Simulation summary

Compound & Space group & System & Functional & Remark & Substitutional energy [eV] \\
\hline
Zr$_3$Nb$_3$C$_2$N$_4$ & P4mm, #99 & $\mathrm{Ta_{Nb}}$ defect (site 1 of 3), site fraction 1/12 & HSE & doubtful: it includes the strain energy of another functional's geometry & 0.05 \\
HgZnTe$_2$ & P1, #1 & $\mathrm{Bi_{Zn}}$ defect (site 1 of 3), site fraction 1/6 & GGA-PBEsol & doubtful & 1.65 \\
In$_4$Ga$_3$P$_7$ & R3m, #160 & $\mathrm{As_{P}}$ defect (site 7 of 7), site fraction 1/21 & r²SCAN+rVV10 & - & 0.12 \\
Pu$_4$As$_3$P & Pm$\bar{3}$m, #221 & $\mathrm{Sb_{P}}$ defect, site fraction 1/4 & optPBE-vdW & - & 1.16 \\